Calculated properties

* ordered Hg₀.₄Zn₀.₆Se₀.₈Te₀.₂ (Cm): DFT (PBEsol) V/N 26 Å3/atom